- the gas-phase dissociative electron attachment e⁻ + nPr → CH3CH2CH⁻ + H, parent molecule: propyl radical: r2SCAN-D4//ωB97X-D3(BJ) (remark: not checked against measurements) thermochemical threshold at 0 K 4.06 eV
- the gas-phase dissociative electron attachment e⁻ + Rh(EtCp)(C2H4) → Rh(C2H4) + EtCp⁻: PBE0-D3(BJ)//ωB97X-D3(BJ) (remark: not checked against measurements) thermochemical threshold at 0 K 1.55 eV
- the gas-phase dissociative electron attachment e⁻ + Ga(OAc) → Ga + OAc⁻: CCSD(T)//ωB97X-D3(BJ) (remark: not checked against measurements) thermochemical threshold at 0 K 1.52 eV
- gas-phase EI fragmentation pathway HfI3 + e⁻ → HfI2 + I⁺ + 2e⁻: r2SCAN-D4//ωB97X-D3(BJ) (remark: not checked against measurements; includes a large, rough spin-orbit shift) thermochemical threshold at 0 K 14.27 eV
- gas-phase dissociative electron attachment e⁻ + CNMe → CH2NC⁻ + H, parent molecule: methyl isocyanide: ωB97M-V//ωB97X-D3(BJ) (remark: not checked against measurements) thermochemical threshold at 0 K 2.97 eV
- gas-phase dissociative ionization e⁻ + SiMe3(CH2Ph) → SiMe2(CH2Ph) + CH3⁺ + 2 e⁻: B2GP-PLYP-D3(BJ)//ωB97X-D3(BJ) (remark: not checked against measurements) thermochemical threshold at 0 K 13.61 eV
- gas-phase dissociative attachment (e + SeH(CF3) → CF3⁻ + SeH): r2SCAN-D4//ωB97X-D3(BJ) (remark: not checked against measurements) thermochemical threshold at 0 K 1.08 eV
- the gas-phase dissociative electron attachment e⁻ + OsF6 → OsF5⁻ + F: r2SCAN-D4//ωB97X-D3(BJ) (remark: not checked against measurements) thermochemical threshold at 0 K 0.22 eV
- gas-phase N2⁺ formation via e⁻ + Rh(CO)(N2) → Rh(CO) + N2⁺ + 2e⁻: B2GP-PLYP-D3(BJ)//ωB97X-D3(BJ) (remark: not checked against measurements) thermochemical threshold at 0 K 16.47 eV
- gas-phase dissociative electron attachment e⁻ + GeMe2Cl2 → GeMe2Cl⁻ + Cl: r2SCAN-D4//ωB97X-D3(BJ) (remark: not checked against measurements) thermochemical threshold at 0 K 2.30 eV
- the gas-phase dissociative electron attachment e⁻ + H3PO3 → HOPHO + OH⁻, parent molecule: phosphonic acid: ωB97M-V//ωB97X-D3(BJ) (remark: not checked against measurements) thermochemical threshold at 0 K 3.36 eV
- the gas-phase dissociative electron attachment e⁻ + SnF2Br → SnF2 + Br⁻: CCSD(T)//ωB97X-D3(BJ) (remark: not checked against measurements) thermochemical threshold at 0 K -2.27 eV